First-principles data

PBEsol+DMFT predicts that a (110) film of Fe4CoAl (about 8 Å thick) has a maximum long-time d-shell magnetic moment in the paramagnetic phase of 2.383 μB and a largest instantaneous d-electron local moment of 2.674 μB.
PBEsol+DMFT gives Cs2CdNiF6 (Fm-3m) (remark: not the ground state) a maximum long-time d-shell magnetic moment in the paramagnetic phase of 1.933 μB and a largest instantaneous d-electron local moment of 1.950 μB.
PBEsol+DMFT predicts that Sc2Fe2CSn2 (C2/m) has a maximum long-time d-shell magnetic moment in the paramagnetic phase of 1.517 μB, a largest instantaneous d-electron local moment of 2.216 μB and a QP mass enhancement of 3.144.
PBEsol+DMFT gives Co2Pt3Ni2 (R3m) a maximum long-time d-shell magnetic moment in the paramagnetic phase of 1.482 μB and a largest instantaneous d-electron local moment of 1.855 μB.
PBEsol+DMFT predicts that Cu replacing Ni in ilmenite NiTiO3 (12.5% Cu doping) (remark: not the ground state) has a maximum long-time d-shell magnetic moment in the paramagnetic phase of 1.845 μB and a largest instantaneous d-electron local moment of 1.891 μB.
PBEsol+DMFT gives a neutral Co-on-Sn antisite in Zr3CoAl3Sn2 (P31m) (27-atom cell) a maximum long-time d-shell magnetic moment in the paramagnetic phase of 0.355 μB and a largest instantaneous d-electron local moment of 1.512 μB.
PBEsol+DMFT gives K substituting for La (next to 8 Co, 6 Ge, 4 La and 4 P) in La2Co4Ge3P (P4mm) (1 in 6) a maximum long-time d-shell magnetic moment in the paramagnetic phase of 0.373 μB and a largest instantaneous d-electron local moment of 1.429 μB.
PBEsol+DMFT gives Mn replacing Fe in Sr2FeAsO6 (I4/m, tetragonal) (1/4 substitution) (remark: not the ground state) a maximum long-time d-shell magnetic moment in the paramagnetic phase of 4.655 μB and a largest instantaneous d-electron local moment of 4.689 μB.